* cubic NaCl(100) grown on hexagonal WSe₂(0001): r²SCAN+rVV10 with HSE06 band edges valence band offset ΔEv (positive if lower in WSe₂) -2.48 eV, conduction band offset ΔEc (positive if lower in WSe₂) 2.79 eV
* orthorhombic RuP₂(010) grown on monoclinic Ba₂ZnO₃(010), fit 3: r²SCAN+rVV10 with HSE06 band edges valence band offset ΔEv (positive if lower in Ba₂ZnO₃) -0.315 eV, conduction band offset ΔEc (positive if lower in Ba₂ZnO₃) -3.74 eV
* orthorhombic Pb₂OClF(001) grown on tetragonal CuInS₂(101): r²SCAN+rVV10 with HSE06 band edges valence band offset ΔEv (positive if lower in CuInS₂) -1.31 eV, conduction band offset ΔEc (positive if lower in CuInS₂) 0.836 eV
* Fm-3m Na2O(111) on P-6m2 InSe(0001): r²SCAN+rVV10 with HSE06 band edges valence band offset ΔEv (positive if lower in InSe) 0.266 eV, conduction band offset ΔEc (positive if lower in InSe) 2.76 eV
* α-ZnAl₂S₄(110) grown on cuprite Cu₂O(110): r²SCAN+rVV10 with HSE06 band edges valence band offset ΔEv (positive if lower in Cu₂O) -1.34 eV, conduction band offset ΔEc (positive if lower in Cu₂O) 0.125 eV
* X₁-La₂SiO₅(010) grown on tetragonal YPO₄(100): r²SCAN+rVV10 with HSE06 band edges valence band offset ΔEv (positive if lower in YPO₄) 0.875 eV, conduction band offset ΔEc (positive if lower in YPO₄) -0.754 eV
* trigonal HfS₂(0001) grown on cubic Ge(111): r²SCAN+rVV10 with HSE06 band edges valence band offset ΔEv (positive if lower in Ge) -0.904 eV, conduction band offset ΔEc (positive if lower in Ge) 0.271 eV
* cubic ZnSe(100) grown on tetragonal MgF₂(100): r²SCAN+rVV10 with HSE06 band edges valence band offset ΔEv (positive if lower in MgF₂) 5.84 eV, conduction band offset ΔEc (positive if lower in MgF₂) -1.45 eV
* I41/a NbO2(100) on P63/mmc MoSe2(0001): r²SCAN+rVV10 with HSE06 band edges valence band offset ΔEv (positive if lower in MoSe₂) 0.105 eV, conduction band offset ΔEc (positive if lower in MoSe₂) 0.221 eV
* tetragonal NbO₂(101) grown on orthorhombic Ag₂BaSnS₄(001): r²SCAN+rVV10 with HSE06 band edges valence band offset ΔEv (positive if lower in Ag₂BaSnS₄) -0.831 eV, conduction band offset ΔEc (positive if lower in Ag₂BaSnS₄) -0.634 eV
* cubic BaTe(100) grown on rhombohedral BaSiF₆(101̄0): r²SCAN+rVV10 with HSE06 band edges valence band offset ΔEv (positive if lower in BaSiF₆) 5.85 eV, conduction band offset ΔEc (positive if lower in BaSiF₆) -2.42 eV
* R-3m CuInO2(01-12) on R-3m CuRhO2(10-14): r²SCAN+rVV10 with HSE06 band edges valence band offset ΔEv (positive if lower in CuRhO₂) 0.181 eV, conduction band offset ΔEc (positive if lower in CuRhO₂) -0.423 eV
* tetragonal Sr₂TiO₄(001) grown on hexagonal BeO(101̄0): r²SCAN+rVV10 with HSE06 band edges valence band offset ΔEv (positive if lower in BeO) 1.52 eV, conduction band offset ΔEc (positive if lower in BeO) -4.54 eV
* orthorhombic LaGaO₃(001) grown on cubic AlP(110): r²SCAN+rVV10 with HSE06 band edges valence band offset ΔEv (positive if lower in AlP) -3.07 eV, conduction band offset ΔEc (positive if lower in AlP) 0.167 eV
* pyrochlore La₂Zr₂O₇(110) grown on cubic ScNiBi(110): r²SCAN+rVV10 with HSE06 band edges valence band offset ΔEv (positive if lower in ScNiBi) -4.21 eV, conduction band offset ΔEc (positive if lower in ScNiBi) 1.14 eV
* tetragonal LaCuOSe(102) grown on cubic BaO(100): r²SCAN+rVV10 with HSE06 band edges valence band offset ΔEv (positive if lower in BaO) 1.48 eV, conduction band offset ΔEc (positive if lower in BaO) 0.877 eV
* R-3m NaHoS2(10-14) on Pnma La2TiO5(010): r²SCAN+rVV10 with HSE06 band edges (remark: 4f levels left out) valence band offset ΔEv (positive if lower in La₂TiO₅) 1.90 eV, conduction band offset ΔEc (positive if lower in La₂TiO₅) -0.0849 eV
* trigonal SrMg₂Bi₂(0001) grown on cubic PbTe(111), fit 3: r²SCAN+rVV10 with HSE06 band edges valence band offset ΔEv (positive if lower in PbTe) 0.859 eV, conduction band offset ΔEc (positive if lower in PbTe) 1.04 eV
* orthorhombic Sr₂PdO₃(001) grown on tetragonal SrS₂(112): r²SCAN+rVV10 with HSE06 band edges valence band offset ΔEv (positive if lower in SrS₂) -0.749 eV, conduction band offset ΔEc (positive if lower in SrS₂) -1.09 eV
* hexagonal MoSe₂(0001) grown on orthorhombic SrCO₃(001): r²SCAN+rVV10 with HSE06 band edges valence band offset ΔEv (positive if lower in SrCO₃) 0.561 eV, conduction band offset ΔEc (positive if lower in SrCO₃) -4.44 eV
* tetragonal Cu₂CdSiTe₄(001) grown on cubic InAs(100): r²SCAN+rVV10 with HSE06 band edges valence band offset ΔEv (positive if lower in InAs) -0.588 eV, conduction band offset ΔEc (positive if lower in InAs) 0.260 eV
* rhombohedral BaSiF₆(112̄0) grown on hexagonal MoTe₂(0001): r²SCAN+rVV10 with HSE06 band edges valence band offset ΔEv (positive if lower in MoTe₂) -5.24 eV, conduction band offset ΔEc (positive if lower in MoTe₂) 3.86 eV
* rhombohedral KSmS₂(101̄4) grown on monoclinic HfS₃(001): r²SCAN+rVV10 with HSE06 band edges (remark: 4f levels left out) valence band offset ΔEv (positive if lower in HfS₃) 1.06 eV, conduction band offset ΔEc (positive if lower in HfS₃) 2.21 eV
* rhombohedral ZnGeO₃(0001) grown on hexagonal MoS₂(0001): r²SCAN+rVV10 with HSE06 band edges valence band offset ΔEv (positive if lower in MoS₂) -1.16 eV, conduction band offset ΔEc (positive if lower in MoS₂) 1.86 eV
* R-3m Ba3V2O8(01-12) on I4/mmm BaO2(001): r²SCAN+rVV10 with HSE06 band edges valence band offset ΔEv (positive if lower in BaO₂) -1.60 eV, conduction band offset ΔEc (positive if lower in BaO₂) -0.113 eV
* Pm-3m SrTiO3(110) on Pnma GdScO3(100): r²SCAN+rVV10 with HSE06 band edges (remark: 4f levels left out) valence band offset ΔEv (positive if lower in GdScO₃) 0.212 eV, conduction band offset ΔEc (positive if lower in GdScO₃) -2.74 eV
* rock-salt MgO(100) grown on rhombohedral Bi₂Te₂Se(0001): r²SCAN+rVV10 with HSE06 band edges valence band offset ΔEv (positive if lower in Bi₂Te₂Se) -1.34 eV, conduction band offset ΔEc (positive if lower in Bi₂Te₂Se) 5.06 eV
* P-4m2 AlInP2(100) [zincblende (110)] on Cmc21 Ag2GeS3(100): r²SCAN+rVV10 with HSE06 band edges valence band offset ΔEv (positive if lower in Ag₂GeS₃) 0.544 eV, conduction band offset ΔEc (positive if lower in Ag₂GeS₃) 1.11 eV
* half-Heusler HoNiSb(100) grown on tetragonal BaTiO₃(100): r²SCAN+rVV10 with HSE06 band edges (remark: 4f levels left out) valence band offset ΔEv (positive if lower in BaTiO₃) 3.25 eV, conduction band offset ΔEc (positive if lower in BaTiO₃) 0.376 eV
* cubic GaAs(110) grown on rhombohedral AlF₃(101̄4): r²SCAN+rVV10 with HSE06 band edges valence band offset ΔEv (positive if lower in AlF₃) 7.30 eV, conduction band offset ΔEc (positive if lower in AlF₃) -2.14 eV
* orthorhombic Sc₂Se₃(001) grown on cubic SnTe(110): r²SCAN+rVV10 with HSE06 band edges valence band offset ΔEv (positive if lower in SnTe) -0.828 eV, conduction band offset ΔEc (positive if lower in SnTe) 0.166 eV
* tetragonal SrHBr(001) grown on tetragonal SnO₂(100): r²SCAN+rVV10 with HSE06 band edges valence band offset ΔEv (positive if lower in SnO₂) 2.01 eV, conduction band offset ΔEc (positive if lower in SnO₂) 3.93 eV